First-principles data

Q: What does PBEsol give for GeTi3O8 in P312, trigonal (ε_[0001] = -4.5%, uniaxial)?
A: The calculated electronic band gap is 3.66 eV.